* low-density amorphous InGaZnO$_4$ (5.53 g/cm³), H atom (neighbours In at 1.80 Å (which has 4 O), In at 2.04 Å (3 O); nearest O at 2.82 and 2.86 Å) at an O vacancy holding one H (charge 0; as H on metal; the missing O was bonded to 4 In; nearest metals In at 2.2 Å, In at 2.3 Å, In at 2.6 Å, In at 2.7 Å and Ga at 3.6 Å): r2SCAN (remark: a learned potential made the glass; this form is never the stable one in HSE06) net s spin on the atom (in its PAW sphere) 0.006 electrons
* gallium zinc oxide (amorphous, 1 Ga per 1 Zn), Ga atom (neighbours O at 1.86, 1.91 and 1.96 Å; H at 2.02 Å; nearest metal Zn at 2.75 Å; 1.68 Å from the defect) with the most spin in its sphere at an O vacancy holding one H (charge 0; as H on metal; the missing O was bonded to 2 Ga and 2 Zn; nearest metals Ga at 1.7 Å, Ga at 1.9 Å, Zn at 2.2 Å, Zn at 2.4 Å and Zn at 3.5 Å): HSE06 on r2SCAN geometries (remark: a learned potential made the glass; this form is never the stable one in HSE06) net s spin on the atom (in its PAW sphere) 0.115 electrons, net p spin on the atom (in its PAW sphere) 0.098 electrons, net d spin on the atom (in its PAW sphere) 0.013 electrons